DFT results

crystal	symmetry	case	method	remark	result	measured
CsRb2TcO4	I-42m	-	DFT (PBEsol)	doubtful: the cells may be in different spin or electronic states, so their differences needn't come from the stated change	ΔH$_{f}$ -1.57 eV/atom	-
C8H10N2O6	P1	at 3 GPa	MS-B86bl	doubtful	m$_{e}$* 4.16 m₀	-
N$_{4}$Ti$_{4}$V	I4/m	-	BEEF-vdW	-	ΔH$_{f}$ -1.47 eV/atom	-
FeCu	P4/mmm	-	DFT (PBEsol)	doubtful	mean NN distance 2.460 Å; lattice parameter c 3.726 Å	-
Li$_{2}$MgPbS$_{4}$	I$\bar{4}$2m	-	MACE-MPA-0 (machine-learned potential)	-	atomic volume 23.3 Å3/atom	-
CaGe$_{4}$O$_{9}$	C2	under biaxial strain of -1% in the (010) plane	GW (G0W0@r2SCAN)	-	calculated electronic band gap 5.86 eV	-
hexagonal zinc metatitanate	-	uniaxially strained by -1% along [0001]	PBEsol+DMFT	-	calculated electronic band gap 4.08 eV	unstrained ZnTiO3 (R-3): band gap = 3.1 eV
K$_{2}$NbO$_{6}$Ta	R3m	-	r2SCAN meta-GGA	-	m$_{e}$* 0.58 m₀	-
ilmenite-type calcium stannate	-	-	PBEsol+D3(BJ)	-	calculated minimum vertical band gap 3.392 eV	-
BiLiMn	P4/nmm	-	HSE06 hybrid DFT	-	harmonic mean of the directional hole effective masses 0.270 m₀; maximum site-projected spin moment 4.479 μ_B	-
Al$_{3}$As$_{6}$BGa$_{2}$	Cm	under biaxial strain of +2.4% in the (010) plane	r2SCAN meta-GGA	-	atomic volume 22.0 Å3/atom	-
BAsH5Br	Cmc21	-	HSE06+D3	doubtful: two programs disagree under rev-vdW-DF2	m$_{e}$* 0.96 m₀	-
F$_{3}$NiO	C2/m	uniaxially strained by -0.8% along [010]	rVV10	-	net magnetization 0.40 Bohr magnetons per atom	-
Al$_{2}$Cu$_{3}$Zn	Imma	-	DFT (PBEsol)	-	calculated density 6.744 g cm⁻³; mean NN distance 2.542 Å; cell parameter a 4.191 Å; b-axis lattice constant 5.797 Å; lattice parameter c 12.56 Å; shortest distance between copper and a neighbouring atom 2.540 Å	-
Mo2Sn3S6Se4	P3m1	-	HSE06 hybrid DFT	doubtful: it includes the strain energy of another functional's geometry	ΔH$_{f}$ -0.33 eV/atom	-
Ge$_{2}$HgPd$_{8}$	C2/m	-	MACE-MPA-0 (machine-learned potential)	without LO-TO splitting	highest Γ-point phonon frequency 224 cm^-1	-
CoCs$_{2}$H$_{4}$	I4/mmm	-	HSE06 hybrid DFT	-	net magnetization 0.14 Bohr magnetons per atom	-
Ge$_{6}$Ta$_{2}$Ti	C222	-	PET-OMat-S (machine-learned potential)	-	ΔH$_{f}$ -0.30 eV/atom	-
PtCo4Ni3	Pmm2	-1% biaxial strain in the (010) plane	PET-OMat-S (machine-learned potential)	-	energy relative to the unstrained structure 1.805 meV per atom; mean biaxial stress (tension positive) -2.519 GPa	-
fcc nickel	-	under biaxial strain of +1.5% in the (110) plane	PBEsol+SOC	-	N(E) within ~0.2 eV of E$_{F}$ 1.707 states/eV per atom; maximum site-projected spin moment 0.618 μ_B; largest absolute orbital contribution to an atom's magnetic moment 0.046 μ_B	unstrained Ni (fcc, Fm-3m): ordered moment = 0.6 μB (for Ni, 0 K, neutron diffraction)
C$_{6}$H$_{12}$N$_{2}$PdS$_{4}$	P$\bar{1}$	under biaxial strain of -2% in the (100) plane	r2SCAN+rVV10	-	calculated electronic band gap 2.29 eV	-
Li4HF3	Pm-3m	-0.75% uniaxial strain along [111]	r2SCAN meta-GGA	-	atomic volume 7.8 Å3/atom	-
N (nitrogen)	P6$_{3}$/mmc	under 0.5 GPa pressure	r2SCAN+D3(BJ)	-	atomic volume 18.2 Å3/atom	-
Ti4O5	I4/m	+1% biaxial strain in the (100) plane	MS-B86bl	-	atomic volume 10.3 Å3/atom	-
Y6ScInN8	P2/m	-	evGW@r2SCAN	-	calculated minimum vertical band gap 1.195 eV; median photon energy of the optical transitions 5.740 eV	-
C$_{4}$H$_{9}$P$_{7}$	P2$_{1}$/m	-	r2SCAN+D3(BJ)	-	ΔH$_{f}$ 0.18 eV/atom	-
GeNiSiZr$_{2}$	C2/m	under biaxial strain of +2.4% in the (001) plane	r2SCAN meta-GGA	-	N(E) within ~0.2 eV of E$_{F}$ 0.489 states/eV per atom; energy relative to the unstrained structure 14.47 meV per atom; mean biaxial stress (tension positive) 6.039 GPa	-
CFe$_{2}$LaZn$_{2}$	P4/mmm	-	DFT (PBEsol)	doubtful: the cell is unstable against strain in DFT	single-crystal elastic constant C44 94.30 GPa; Poisson's ratio (Voigt–Reuss–Hill average) 0.248; polycrystalline longitudinal sound velocity 5.857 km/s; polycrystalline shear wave velocity 3.391 km/s; Θ$_{D}$ (elastic) 466.7 K	-
Ge$_{2}$HfNi$_{2}$Si$_{2}$Zr$_{3}$	Cm	under 10 GPa pressure	HSE06 hybrid DFT	-	N(E) within ~0.2 eV of E$_{F}$ 0.402 states/eV per atom	-
C$_{3}$H$_{5}$NO$_{2}$	P$\bar{1}$	-	r2SCAN+D3(BJ)	-	ΔH$_{f}$ -0.50 eV/atom	-
scheelite-type barium tungstate	-	-	r2SCAN meta-GGA	-	cell parameter a 5.653 Å; lattice parameter c 12.66 Å; calculated density 6.323 g cm⁻³; mean NN distance 1.952 Å; shortest W–neighbor distance in the first coordination shell 1.794 Å; maximum first-shell bond length around tungsten 1.794 Å	a = 5.614, c = 12.715 Å (tetragonal), density = 6.4 g/cm³ (tetragonal)
BiS$_{2}$ (bismuth disulfide)	C2/m	uniaxially strained by -0.8% along [001]	rev-vdW-DF2	-	harmonic mean of the directional hole effective masses 0.320 m₀; energy relative to the unstrained structure 0.268 meV per atom; uniaxial stress (tension positive) -0.369 GPa	-